Calculated properties

Crystal & Symmetry & Theory & δ$_{IS}$(¹²¹Sb) [mm/s] \\
\hline
AlSbB$_2$O$_6$ & #15 & r2SCAN, calibrated & -13.00 \\
CsSb(SO$_4$)$_2$ & #147 & r2SCAN, calibrated & -12.93 \\